First-principles data

BaAg8 [Imm2] was studied in DFT-PBEsol, where its K_0 equals 75 GPa. tetragonal lead beryllium bromide (PbBeBr₄) [I4₁/amd] was studied in r2SCAN+rVV10, where its volumetric mass density equals 4.92 g/cm3 and its cohesive energy equals 3.19 eV atom⁻¹.